DFT results

## TaTi2C2Si (space group P-6m2), +0.8% uniaxial strain along [11-20]
LAK results
electronic DOS in a window of about ±0.4 eV centered on the Fermi energy: 0.347 states/eV per atom

## Cd3Cu4O7 (space group Imm2)
DFT-PBEsol results
electronic DOS in a window of about ±0.4 eV centered on the Fermi energy: 0.358 states/eV per atom
DOS spin polarization near EF: -1.23 %
largest on-site spin moment: 0.072 μ_B

## MgAgN (space group Pnma), +0.8% uniaxial strain along [100]
DFT-PBEsol results
electronic DOS in a window of about ±0.4 eV centered on the Fermi energy: 0.169 states/eV per atom
energy relative to the unstrained structure: 0.187 meV atom⁻¹
longitudinal stress in uniaxial tension (+) or compression (−): 0.536 GPa

## trigonal Hf-Nb-Fe compound Hf3NbFe8 (space group P3m1, trigonal), +1.6% uniaxial strain along [0001]
DFT-PBEsol results
electronic DOS in a window of about ±0.4 eV centered on the Fermi energy: 0.911 states/eV per atom
DOS spin polarization near EF: -3.26 %
largest on-site spin moment: 2.057 μ_B

## trigonal Co-Ag-Ni compound CoAgNi (space group P3m1, trigonal), -1.5% uniaxial strain along [0001]
vdW-DF results
remark: doubtful
electronic DOS in a window of about ±0.4 eV centered on the Fermi energy: 1.203 states/eV per atom
largest on-site spin moment: 1.751 μ_B
energy relative to the unstrained structure: 1.746 meV atom⁻¹
longitudinal stress in uniaxial tension (+) or compression (−): -2.590 GPa

## trigonal NbSiC2 (space group P3m1, trigonal)
DFT-PBE results
electronic DOS in a window of about ±0.4 eV centered on the Fermi energy: 0.369 states/eV per atom

## sigma-phase Ta2Al, at 2.5 GPa
DFT-PBEsol results
electronic DOS in a window of about ±0.4 eV centered on the Fermi energy: 0.616 states/eV per atom

## orthorhombic ordered Zr0.5Ti4.5Ge3 (space group Amm2, orthorhombic), +1.6% biaxial strain in the (010) plane
PW91 results
electronic DOS in a window of about ±0.4 eV centered on the Fermi energy: 0.755 states/eV per atom

## monoclinic TiMo3Ge8 (titanium molybdenum germanide) (space group Pm, monoclinic), -1% uniaxial strain along [100]
DFT-PBEsol results
electronic DOS in a window of about ±0.4 eV centered on the Fermi energy: 0.368 states/eV per atom
energy relative to the unstrained structure: 1.115 meV atom⁻¹
longitudinal stress in uniaxial tension (+) or compression (−): -2.278 GPa

## monoclinic ordered Hf0.375Ti0.625N (space group P2/m, monoclinic), +2% biaxial strain in the (001) plane
DFT-r2SCAN results
electronic DOS in a window of about ±0.4 eV centered on the Fermi energy: 0.400 states/eV per atom
energy relative to the unstrained structure: 12.95 meV atom⁻¹
average in-plane stress (tensile positive): 10.13 GPa

## hexagonal Ni-In-Bi compound Ni8In3Bi (space group P-6m2, hexagonal), at 3 GPa
DFT-PBEsol results
electronic DOS in a window of about ±0.4 eV centered on the Fermi energy: 0.737 states/eV per atom

## hexagonal HfZr2N3 (hafnium zirconium nitride) (space group P-6m2, hexagonal)
DFT-PBEsol results
electronic DOS in a window of about ±0.4 eV centered on the Fermi energy: 0.253 states/eV per atom

## GeBi2Ga2Te7 (space group P3m1), at 6 GPa
DFT (LDA) results
remark: doubtful: the average over energy may be far from the value at the Fermi level itself, and can even change the other way
electronic DOS in a window of about ±0.4 eV centered on the Fermi energy: 0.343 states/eV per atom

## monoclinic Co3Ni5Si3Ge (space group Pm, monoclinic), +1.12% shear strain between [001] and [100]
TPSS results
electronic DOS in a window of about ±0.4 eV centered on the Fermi energy: 0.622 states/eV per atom

## tetragonal Ni-Pt-Co compound Ni9Pt2Co (space group P4/mmm, tetragonal)
DFT-PBE results
electronic DOS in a window of about ±0.4 eV centered on the Fermi energy: 1.474 states/eV per atom
DOS spin polarization near EF: -60.75 %
largest on-site spin moment: 1.833 μ_B

## orthorhombic MoReS2Te2 (space group Imm2, orthorhombic), +2% biaxial strain in the (010) plane, other dimensions held
DFT-r2SCAN results
remark: doubtful
electronic DOS in a window of about ±0.4 eV centered on the Fermi energy: 0.401 states/eV per atom